Within r2SCAN+rVV10, a short-circuited WN(0001)/Al0.67Sc0.33N(0001)/WN(0001) capacitor with a wurtzite film and N-terminated electrodes (8 cation planes thick, ordered alloy with zigzag chains of the rarer cation, NiAs-type WN strained to fit the film, abrupt single-domain model) (remark: not checked against measurements) is found to have a second in-plane principal strain ε2 of the electrode lattice-matched to the film (tension positive) of -0.3 % and a maximum principal strain of the electrode matched to the film (tensile positive) of 0.2 %.

Within r2SCAN+rVV10, the reaction Si-H + CH3OH → Si-OCH3 + H2 of one molecule with one Si-H bond in Si44N62H26 supercell representing amorphous SiN:H with 20 at% H (at one 1.47 Å bond picked as typical, with the attacked Si bonded to H at 1.47, N at 1.69, N at 1.70 and N at 1.71 Å, and the leaving H to 1 Si, before the molecule comes) (remark: the glass is a bond-switching model) is found to have a Bader atomic charge Q of the attacked silicon centre of 3.02 e and a QTAIM charge of the leaving H atom of -0.68 e.

Within r2SCAN + T-matrix and Boltzmann transport, silicon on a lattice site in Ge (neutral, 1e20 defects/cm³) (remark: this method missed its lab check) is found to have an average rate of phonon scattering by defects at 0.5 THz of 0.0042 ns⁻¹, an average rate of phonon scattering by defects at 1 THz of 0.073 ns⁻¹, an average rate of phonon scattering by defects at 1.5 THz of 0.46 ns⁻¹, an average rate of phonon scattering by defects at 2 THz of 3.5 ns⁻¹, an average rate of phonon scattering by defects at 3 THz of 25 ns⁻¹ and an average rate of phonon scattering by defects at 4 THz of 35 ns⁻¹.

Off-center F on Nb's site in Al3Nb (I4/mmm, #139) (D022 structure) was studied in r²SCAN (remark: not checked against measurements), where its formation energy above that of the most favorable F site, at the Al-rich extreme where the formation energy of a native defect falls to zero equals 0.00 eV, its formation energy above that of the most favorable F site, at the Nb-rich extreme where the formation energy of a native defect falls to zero equals 0.81 eV and its E_f − E_f,min for F sites at mid-range chemical potentials equals 0.00 eV.

Within r²SCAN, a single interstitial Ru atom in a-La2Si2O7 (Fermi level at mid-gap) (remark: not checked against measurements; a learned potential made the glass) is found to have a q of the most stable charge state of 2 e.

An O atom (bonded to 2 In, 1 Ga and 1 Zn; 2.80 Å from the defect) at an O vacancy (charge +2; the missing O was bonded to 1 In and 2 Ga; nearest metals Ga at 2.6 Å, In at 2.7 Å, Ga at 2.8 Å, Zn at 3.3 Å and Ga at 3.3 Å) in amorphous In-Ga-Zn oxide (In:Ga:Zn = 2:1:2) was studied in HSE06 on r2SCAN geometries (remark: such values missed their lab check; a learned potential made the glass), where its nuclear quadrupole coupling constant C_Q of ¹⁷O equals -2.59 MHz.

Within rev-vdW-DF2, the reaction N2* → 2 N* on Si/Ti-terminated C54-TiSi2(131) (axes a < b < c) is found to have a N–N distance at the transition state (breaking bond) of 1.80 angstrom, a magnitude of the TS imaginary frequency with the slab atoms held fixed of 571 cm⁻¹, a q_ads(TS), net Bader charge of -2.74 e and a ΔZPE‡ (forward) of -0.07 eV.

the reaction in water of the HF2⁻ anion with the silicon nitride model compound Si(NHSiH3)2(NH2)-NHSiH3 to break the Si–N bond (3 further explicit waters, etchant at 1 mol/L, associative path) was studied in B3LYP-D4/C-PCM (remark: this method missed its lab check; probably overstates the barrier, as another protonated group would leave first; ωB97M-V's Si-N barriers are far below those from measured etch rates), where its G(top) − G(bottom) at 25 °C for the two points that set the ωB97M-V barrier equals 63.3 kJ/mol.

Within HSE06-D3(BJ)//r2SCAN+rVV10, the reaction O-H* + Ru(tmm)(CO)3 → O-Ru(CO)3(tmm·H)* (Ru(tmm)(CO)3 = tricarbonyl(trimethylenemethane)ruthenium) on a-Ta2O5 (4.7 OH/nm²) (1.27 nm² cell) (remark: r2SCAN+rVV10 missed its lab check on barriers; a lower path may exist; one patch of a glass that a learned potential made; the slab has a lower form) is found to have a transition-state energy relative to the adsorbed state of 1.25 eV and a transition-state energy relative to the separated reactants of 0.14 eV.

Within PBEsol, silicon on the nitrogen site in rock-salt ZrN (Fm-3m, #225) (remark: not checked against measurements) is found to have an Ω_rel of 13.5 Å3, a dE_f/dε for biaxial strain in the (001) plane, tension positive of -366 meV/% and a formation energy change per unit tensile strain under [100] uniaxial stress of -154 meV/%.

Within ωB97M-V//r2SCAN+rVV10, tricarbonyl(trimethylenemethane)ruthenium adsorbed on a full inhibitor layer of butylphosphonic acid (bound by BuPO3H2 + OH* → PC4H10O3* + H2O; 3.4 per nm²) on a-SiO2 (4.1 OH/nm²) (1.45 nm² cell) (remark: not checked against measurements; one patch of a glass that a learned potential made; the slab has a lower form) is found to have an adsorption energy of the intact molecule, negative when bound of -0.83 eV.

Within transition-state theory on optB88-vdW//r2SCAN+rVV10, (tert-butyl)(dimethylamino)dimethylsilane adsorbed on amorphous Si3N4 with 4.3 NH2 and 4.3 NH per nm² (1.16 nm² cell, gas at 10 Pa) (remark: not checked against measurements; one patch of a glass that a learned potential made; the slab has a lower form) is found to have a log10 θ_mol,eq (fractional, non-reactive) at 250 °C of -7.0.

tetragonal (P42/nmc) ZrO2 with uncompensated vacancies on 3.12% of the O sites (clamped to the polar phase's (001) plane at +2% biaxial strain, in its own lowest orientation, Zr32O62 cell) was studied in r2SCAN+rVV10 (remark: not checked against measurements; the cell is held, and may deform if free; the atoms moved further after the cell was relaxed, which leaves some stress), where its average high-frequency dielectric constant ε∞ equals 5.45.

Within r²SCAN, nitrogen on the oxygen site in theta-Al2O3 (in its lowest form at each charge) (remark: its two charges lie on unlike sites or axes; not checked against measurements) is found to have an acceptor ionization energy (0/-) of 1.90 eV, a pressure dependence of the (0/-1) level above EV, d(ET − EV)/dP of 7 meV/GPa and a pressure coefficient of EC − ε(0/-1) of 38 meV/GPa.

Within r2SCAN-D4//ωB97X-D3(BJ), the bimolecular gas-phase addition step H2 + VOCl3 → VH(OH)Cl3 (remark: not checked against measurements) is found to have an activation enthalpy at 298 K relative to the separated reactants on the singlet surface of 184.5 kJ/mol.

Within r2SCAN ΔSCF, a metal with a share of the trapped electrons at interstitial H (charge -1; with two electrons trapped on metals) in amorphous InGaZnO4 with a low mass density of 5.24 g cm⁻³ (remark: not checked against measurements; a learned potential made the glass; some sites may ionize in a larger cell; some sites aren't minima in HSE06; most sites include a lasting rearrangement of the glass; most sites are probably less stable than at charge +1) is found to have a 1-standard-deviation spread of the In 3d XPS chemical shift over the 35 sites at which that atom is indium of 0.39 eV.

the reaction WI* → W* + I* on Si-terminated tetragonal WSi2(112) was studied in harmonic transition-state theory on optB88-vdW//rev-vdW-DF2 (remark: the same calculation in rev-vdW-DF2 missed its lab check on barriers), where its log10 k_fwd (s⁻¹) at 200 °C equals -3.8, its log10 k_fwd (s⁻¹) at 300 °C equals -1.0, its log10 k_fwd (s⁻¹) at 400 °C equals 1.0 and its log10 of the backward rate constant in site⁻¹ s⁻¹ at 300 °C and unit coverages equals 7.7.

TiO2 (rutile phase, 8-f.u. supercell, 1 Ti replaced with Si) ((001) film at 0% biaxial strain, space group C2/m) was studied in r2SCAN+rVV10 (remark: not checked against measurements), where its effective coordination number of Si equals 5.9, its maximum atomic displacement of Si relative to its ideal position equals 0.00 angstrom and its maximum atomic displacement of O relative to its ideal position equals 0.16 angstrom.

La3Ni4Ga2 (C2/m, #12) (r2SCAN structure, axes b < c < a) was studied in HSE06 + Boltzmann transport with a constant mean free path (remark: the same calculation in r2SCAN missed its lab check), where its apparent carrier concentration from the magnitude of the mean Hall coefficient at 295 K equals 2.76 ×10²² cm⁻³ and its 295 K Hall mobility per nm of MFP equals 1.12 cm²/Vs.

Within r²SCAN, amorphous indium gallium zinc oxide (In:Ga:Zn = 2:1:3 in atomic ratio) with interstitial hydrogen (remark: a learned potential made the glass; not checked against measurements; the RPA puts such levels lower in energy) is found to have a standard deviation across samples of the (+1/-1) charge transition level, using the most stable site for each charge state (hydride only for charge -1) of 0.12 eV.

A surface Al atom (bonded to F and 3 N; 1.7 Å below the adsorbate-free surface's top heavy atom; one of 4 alike) beside reacted SiCl4 (split into Cl3Si (on F) and Cl (on Al)) on AlN(0001) with 75% F coverage relative to the top-layer Al sites (coverage 1.00 per nm²) was studied in PBEsol ΔSCF on r2SCAN+rVV10 geometries (remark: its lab check passed, but had no case like this; the slab has an unscreened polarization field; the slab's own field lowers the top's lines by roughly 0.55 eV against the substrate's; its calibration, in a metal, may not carry over; other products may be lower), where its Al 2p3/2 binding energy (referenced to the vacuum level of the adsorbate-free surface, calibrated to one measured line) equals 79.54 eV.

amorphous indium gallium zinc oxide (In:Ga:Zn = 2:1:1 in atomic ratio) with interstitial oxygen (at a site where it rests at charge 0 as a peroxide ion, with O bonded to Ga at 2.05 Å, In at 2.49 Å, In at 2.60 Å, and O bonded to In at 2.15 Å, In at 2.21 Å, Fermi level at the conduction band minimum, against ½O2) was studied in HISS (remark: a learned potential made the glass; not checked against measurements, and a related check on crystals missed; one site in one model), where its ΔEf (charge -2) equals -1.53 eV.

Within PBE0-D3(BJ)//ωB97X-D3(BJ), dissociative electron capture by gaseous ReF4 to give ReF3⁻ and atomic fluorine (remark: not checked against measurements) is found to have a 0 K thermochemical limit for the reaction of 2.84 eV.

Within a collision-limit estimate on CCSD(T)//PBE0-D3(BJ), the gas-phase reaction SnMe2(NH2)2 → SnMe2(NH2) + NH2 (remark: not checked against measurements) is found to have a log10 of an upper bound on the high-pressure rate constant in s⁻¹ at 200 °C of -16.7, a log10 of an upper bound on the high-pressure rate constant in s⁻¹ at 300 °C of -10.6 and a log10 of an upper bound on the high-pressure rate constant in s⁻¹ at 400 °C of -6.3.